First-principles data

Calculations on the CCr2NNb2(010) surface (P2_1/m, No. 11) (9.1 Å film) with DFT-HSE06 (remark: doubtful: this k-mesh is coarse for a metal) yield an E_vac − E_F of 3.72 eV.
Calculations on the (111) surface of NiAg3 (Pm-3m) (9.2 Å film) with DFT-PBE yield an E_vac − E_F of 4.61 eV.
With DFT-PBEsol, we obtain for a nanosheet of ordered Hf0.5Zr0.5TeSe0.75S0.25 an E_vac − E_F of 5.10 eV.
Calculations on the (001) surface of NbPSe (Immm) (12.4 Å film) with DFT-r2SCAN yield an E_vac − E_F of 5.14 eV.
With DFT-r2SCAN, we obtain for the Al2CuNi(110) surface (P4/mmm, No. 123) (10.2 Å film) an E_vac − E_F of 4.72 eV.
Calculations on the disilicon carbide(001) surface (Fd-3m, No. 227) (6.1 Å film) with DFT-PBEsol yield an E_vac − E_F of 3.86 eV.
With DFT-PBE, we obtain for the diiron silicide(10-10) surface (P-3m1, No. 164) (10.2 Å film) an E_vac − E_F of 4.61 eV.
With DFT-PBEsol, we obtain for the (010) surface of CuIn2 (C2/m) (8.6 Å film) an E_vac − E_F of 4.08 eV.
With DFT-PBEsol, we obtain for the AuIn4(001) surface (Ccce, No. 68) (6.4 Å film) an E_vac − E_F of 4.03 eV.
With rSCAN, we obtain for a (100) film of InBi (about 12 Å thick, with Sb for the outermost Bi) an E_vac − E_F of 4.36 eV.
With DFT-PBE, we obtain for the Cu2O3Sr(100) surface (Pmmn, No. 59) (6.0 Å film) an E_vac − E_F of 4.03 eV.
With DFT-PBEsol, we obtain for the (010) surface of Nb4CN (P21/m) (6.2 Å film) an E_vac − E_F of 3.50 eV.
With DFT-PBEsol, we obtain for the (001) surface of B20 NiSi (P213) (11.2 Å film) an E_vac − E_F of 4.77 eV. Experiment gives NiSi (Pnma) a work function of 4.82 eV.
Calculations on the ordered W0.6Mo0.4(100) surface (C2/m, No. 12) (19.2 Å film) with DFT-r2SCAN yield an E_vac − E_F of 4.36 eV.
With DFT-r2SCAN, we obtain for a (0001) film of Ag (about 7 Å thick, with In for the outermost Ag) an E_vac − E_F of 3.74 eV.
With DFT-PBEsol, we obtain for the ordered Sc0.6In0.4N(100) surface (C2/m, No. 12) (13.8 Å film) an E_vac − E_F of 5.13 eV.
Calculations on P replacing Se (P_Se) (6-fold site) in a sheet of Sb2SeTe2 (1 in 4) with DFT (LDA) (remark: doubtful) yield an E_vac − E_F of 5.26 eV.
With DFT-r2SCAN, we obtain for the marcasite-type ruthenium diantimonide(010) surface (13.3 Å film) an E_vac − E_F of 4.78 eV.
Calculations on the Ge3PtSr(100) surface (I4mm, No. 107) (6.7 Å film) with DFT-r2SCAN yield an E_vac − E_F of 3.96 eV.
With DFT-PBE, we obtain for the FePdSi2(001) surface (P2_1, No. 4) (14.0 Å film) (remark: doubtful) an E_vac − E_F of 4.61 eV.
Calculations on the copper(001) surface (10.7 Å film) with DFT (LDA) yield an E_vac − E_F of 4.89 eV. As measured, it has a work function of 4.6 eV (single crystal, (001) face).
With DFT-PBEsol, we obtain for the InNi2Zr2(100) surface (P4/mbm, No. 127) (10.7 Å film) an E_vac − E_F of 3.72 eV.
Calculations on a (100) surface slab of AgCuIn4 (about 10 Å thick, with Pd for the outermost In) with WC yield an E_vac − E_F of 4.57 eV.
Calculations on a nanosheet of HfSe4Ta (P2/m, No. 10) (1 layer) with DFT (LDA) yield an E_vac − E_F of 5.16 eV.